First-principles data

The reaction S-H* + Hf(NMe2)4 → S-Hf(NMe2)3* + HNMe2 (first ligand exchange) on zinc-blende ZnS(110), with one H2S for each top Zn, a third of them split into SH and H (1.22 nm² surface cell) was studied in r²SCAN+rVV10 (remark: the reference surface relaxed to a lower form), where its r(Hf-S), bond formed, in the product geometry equals 2.73 Å.